crystal & symmetry & system & theory & remark & result & experimental value \\
\hline
CaFe$_2$PAs & I4mm & (1 0 0) facet, film 5.8 angstroms in thickness & DFT-PBEsol & doubtful & work function Φ 4.1 eV & - \\
MgCdSn$_2$O$_6$ & R3 & point defect Ag$_{\mathrm{Mg}}$, 1/4 substitution & mBJ & - & total magnetization of the cell 1 Bohr magnetons; maximum spin magnetic moment on a single atom 0.498 Bohr magnetons & - \\
fcc Cu & - & - & LAK & - & near-Fermi-level density of states (DOS, window half-width ≈ 0.4 eV) 0.311 states/eV per atom & - \\
Fe$_2$PtPd & Pmmm & - & MACE-MPA-0 (machine-learned potential) & - & average volume per atom 14 Å3/atom & - \\
SnGe & F$\bar{4}$3m & (1 1 0) facet, 11.0 Å thick hydrogen-passivated film & DFT-PBEsol & - & electron affinity (EA) 4.1 eV & - \\
MoSeTe & Pmn2$_1$ & free-standing 2D crystal, thickness 1 layer & DFT (LDA) & doubtful: it includes the strain energy of another functional's geometry & formation energy per atom -0.3 eV atom⁻¹ & - \\
Mg$_2$STe & Cm & (0 1 0) facet, film 8.7 angstroms in thickness & PW91 & doubtful: it includes the strain energy of another functional's geometry & E$_{surf}$ 0.4 J/m^2 & - \\
Sn2PbSi & Pmm2 & In substituting for Pb, 25% In & DFT-PBEsol & - & near-Fermi-level density of states (DOS, window half-width ≈ 0.4 eV) 0.201 states/eV per atom & - \\
C$_3$Si$_2$ & R3m & point defect As$_{\mathrm{Si}}$ (site 2 of 4), 1/28 substitution & GFN1-xTB (tight binding) & - & theoretical widest band gap in the vicinity of the Fermi level 0.746 eV; theoretical highest occupied to lowest unoccupied eigenvalue gap 0.000 eV & - \\
WMoN$_2$ & P$\bar{3}$m1 & - & r²SCAN+D3(BJ) & - & average volume per atom 10 Å3/atom & - \\
Ge$_2$SSe$_3$ & C2 & vanadium on the Ge site (next to 2 S and 2 Se), 1/12 substitution & DFT-PBE & - & total magnetization of the cell 1 Bohr magnetons; maximum spin magnetic moment on a single atom 1.100 Bohr magnetons & - \\
OsFeNi$_2$B$_4$ & Pm & - & MS2 & doubtful: it includes the strain energy of another functional's geometry & formation energy per atom -0.1 eV atom⁻¹ & - \\
RuIr$_2$Si$_6$ & P$\bar{3}$m1 & neutral point defect Ru$_{\mathrm{Si}}$ (next to 4 Ir), pure-element reservoirs, 36-atom supercell & DFT-r2SCAN & - & energy of formation 1.0 eV & - \\
Mn$_2$Sb & P4/nmm & (1 0 0) facet, film 9.7 angstroms in thickness & DFT-PBEsol & not the ground state; doubtful: the cells may differ in a second way, such as a distortion that only some of them made, so their differences needn't come from the stated change & E$_{surf}$ 1.5 J/m^2 & - \\
α-quartz SiO2 & P3221 & - & GW (G0W0 from PBE) & - & theoretical bandgap 8.8 eV & band gap = 9.0 eV (quartz, approximate) \\
galena (PbS) & Fm-3m & (110) surface, 10.6 Å film & DFT-PBEsol & doubtful: it includes the strain energy of another functional's geometry & E$_{surf}$ 0.6 J/m^2 & - \\
rhombohedral CrCl$_3$ & - & free-standing 2D crystal, thickness 1 layer & rev-vdW-DF2 & - & mean distance to the closest neighbouring atom 2.342 angstrom; distance between the outermost atomic planes 2.669 angstrom; a-axis length 5.951 angstrom & - \\
WSiC$_2$ & R3m & (11$\bar{2}$0) facet, film 6.2 angstroms in thickness & PET-MAD-S 1.6 (machine-learned potential) & - & E$_{surf}$ 2.4 J/m^2 & - \\
Sn$_2$Si$_3$Ge$_5$ & C2 & neutral point defect V$_{\mathrm{Sn}}$, supercell of 30 atoms & DFT-PBEsol & - & average outward displacement of the defect's nearest neighbors -0.465 angstrom; maximum host-atom displacement 0.566 angstrom & - \\
W2Ni & I4/mmm & - & DFT-PBE & - & average volume per atom 15 Å3/atom & - \\
SnSi$_2$CGe$_2$ & P3m1 & - & DFT (LDA) & doubtful & Voigt–Reuss–Hill shear modulus 55.26 GPa; Hill-averaged Young's modulus 139.5 GPa; C11 173.2 GPa; C12 72.06 GPa; C13 43.11 GPa; C33 217.9 GPa & - \\
Ag2ZnO4 & I41/amd & neutral Zn vacancy, 28-atom cell & DFT-PBEsol & - & average outward displacement of the defect's nearest neighbors 0.195 angstrom; maximum host-atom displacement 0.210 angstrom & - \\
TaMoS$_3$Se & P3m1 & - & r²SCAN+rVV10 & - & near-Fermi-level density of states (DOS, window half-width ≈ 0.4 eV) 0.336 states/eV per atom & - \\
HfZrNbN3 & I4mm & neutral Nb vacancy, 30-atom cell & DFT-r2SCAN & doubtful & near-Fermi-level density of states (DOS, window half-width ≈ 0.4 eV) 0.246 states/eV per atom & - \\